Simulation summary

At the r²SCAN level, missing O atom with 2 H atoms added, near the boundary of amorphous HfO$_2$ on amorphous InGaZn$_4$O$_7$ (a-InGaZn$_4$O$_7$ side of interface 1, d = 0.6 Å) (remark: one site in one model; a nearby site is lower; a lower state of another sort isn't counted; includes a wider rearrangement of the stack; a lower structure may be missing; not checked against measurements) shows a binding energy (positive if bound) relative to 2 separate atoms of interstitial H 5.8 Å into the amorphous InGaZn4O7 (Fermi level at the CBM of amorphous InGaZn4O7) of 0.12 eV.